Compound, Case, Functional, Remark, net W growth per cycle at 200 °C [atoms/nm²]
thermal W ALD recipe on W(110) with WCl₅ dosed first and AlH₃(N(CH₃)₃) second, "doses: 10 Pa for 2 s then 100 Pa for 10 s, with 5 s purges", a mean-field microkinetic model on optB88-vdW//rev-vdW-DF2 (worse than guessing on published processes), "this model missed its lab check; saturation is unsure, as dense layers rebuild the surface; the cycles deposit an excess of the co-reactant's metal, off the film's composition, with solid AlN favoured; the co-reactant alone keeps depositing its own metal; the outcome rests on a by-product's vapour pressure, which is very unsure", 0.73